DFT results

RuCo3Ni2Cu2 (space group P-1, No. 2) / vdW-DF2 (remark: doubtful: it includes the strain energy of another functional's geometry) / E_form 0.19 eV/atom
Y2CrMoCSi2 (space group Cm) / r2SCAN+rVV10 / density of states N(E) averaged over approximately E_F ± 0.2 eV 0.303 states/eV per atom
Ti2TaSn (space group P4_2/mmc, No. 131), substitutional Zr impurity at the Ti site (ZrTi), 1/16 substitution / HSE06 / density of states N(E) averaged over approximately E_F ± 0.4 eV 1.096 states/eV per atom
(11-20)-oriented Ni3C surface (space group P6_322, No. 182), 11.3 Å thin film / PET-OMat-S (machine-learned potential) / surface energy 2.26 J/m2
HfTiMoNi, slab model of the (110) surface, ~9 Å thick / HISS / density of states N(E) averaged over approximately E_F ± 0.2 eV 0.490 states/eV per atom
HfN (space group P6_3/mmc, No. 194), neutral interstitial C atom (C_i), 36-atom simulation cell, N-rich chemical potentials / r2SCAN / E_form 4.61 eV
(010)-oriented Cr5Fe3 surface (space group Cmmm, No. 65), 5.9 Å thin film / r2SCAN (remark: doubtful) / work function 4.76 eV
La2Au3GaAl4 (space group P-4m2) / r2SCAN+SOC / density of states N(E) averaged over approximately E_F ± 0.4 eV 0.416 states/eV per atom
(100)-oriented MnAl surface (space group Pmma, No. 51), 8.5 Å thin film / PBEsol / computed E_gap 0.00 eV
AgNCO (space group P21/m), sheet, 2 layers / vdW-DF-C09 / electron effective mass m* 2.09 m₀
(101)-oriented Rb2TeCl6 surface (space group I4/m, No. 87), 17.7 Å thin film / HSE06 / computed minimum direct band gap 3.606 eV
2H-NbSe2 (space group P63/mmc), Al substituting for Nb, 1 in 8 / r2SCAN+D3(BJ) (remark: doubtful: the cells may differ in a second way, such as a distortion that only some of them made, so their differences needn't come from the stated change) / energy of substitution 2.18 eV
1T-SiTe2 (space group P-3m1), Cu substituting for Si, 1 in 9 / LDA (remark: doubtful: it includes the strain energy of another functional's geometry) / energy of substitution 0.48 eV
V3Cr4 (space group R-3) / HISS / density of states N(E) averaged over approximately E_F ± 0.4 eV 0.618 states/eV per atom
(001)-oriented Fe2PdNi6 surface (space group C2/m, No. 12), 14.3 Å thin film / r2SCAN / work function 4.41 eV
CaAl2Se2Te2 (space group Cccm, No. 66) / r2SCAN+D3(BJ) (remark: doubtful: it includes the strain energy of another functional's geometry) / E_form -1.13 eV/atom
Ca4PdO6 (space group R-3c, No. 167), substitutional N impurity at the O site (NO), 1/24 substitution / HSE06 / energy of substitution 4.75 eV
MgAu14Cu (space group P4/mmm, No. 123), substitutional Zn impurity at the Au site (ZnAu) (site 4 of 5), 1/28 substitution / SevenNet-l3i5 (machine-learned potential) / energy of substitution -0.43 eV
(010)-oriented ordered Sn0.5Ge0.5Se0.5Te0.5 surface (space group R3m, No. 160), 10.4 Å thin film / HSE06 (remark: doubtful: it includes the strain energy of another functional's geometry) / surface energy 0.26 J/m2
Y2PtTe, slab model of the (11-20) surface, ~12 Å thick, indexed on the ordered crystal's axes / r2SCAN / computed E_gap 0.00 eV
(010)-oriented IrPTe surface (space group Pmn2_1, No. 31), 9.8 Å thin film / HSE06 (remark: doubtful) / work function 4.87 eV
(100)-oriented RuNiSi surface (space group Pnma, No. 62), 8.2 Å thin film / HSE06 (remark: doubtful: it includes the strain energy of another functional's geometry) / surface energy 2.78 J/m2
ordered Rb1.5K0.5S (space group P-4m2, No. 115), substitutional P impurity at the S site (PS), 1/8 substitution / r2SCAN / M_tot per cell 1 μ_B / maximum local spin moment 0.744 μ_B
La3Au3Zn8 (space group P-1, No. 2) / HSE06 / density of states N(E) averaged over approximately E_F ± 0.4 eV 0.417 states/eV per atom
(010)-oriented TiIr surface (space group Cmcm, No. 63), 12.2 Å thin film / r2SCAN+SOC (remark: doubtful: it includes the strain energy of another functional's geometry) / surface energy 2.54 J/m2
delta-WN (space group P-6m2), Zr substituting for W, 1 in 18 / r2SCAN+SOC / density of states N(E) averaged over approximately E_F ± 0.4 eV 0.494 states/eV per atom
PbSnSSe (space group Cm), (010) surface, 8.5 Å film / HISS / computed E_gap 1.72 eV
(10-11)-oriented Ir3Cu2 surface (space group R-3m, No. 166), 6.9 Å thin film / r2SCAN+SOC / work function 5.03 eV
Hf5Ge3 (space group P63/mcm), Ag substituting for Hf (8-fold site), 1 in 20 / PBEsol / energy of substitution 1.90 eV
(11-20)-oriented AlB2-type CrB2 surface (space group P6/mmm, No. 191), 5.9 Å thin film / PBEsol / magnetic moment per atom 0.12 Bohr magnetons per atom
InSn3Bi (space group P2_1/m, No. 11) / HSE06 / computed E_gap 0.00 eV
(100)-oriented LaNiSiN surface (space group P4/nmm, No. 129), 9.5 Å thin film / r2SCAN / work function 3.00 eV